DFT results

[r2SCAN with HSE06's shift] amorphous La52Al21Lu16Sc11 oxide (remark: a learned potential made the glass): calculated optical band gap (Tauc) = 5.265 eV, n at 633 nm = 1.986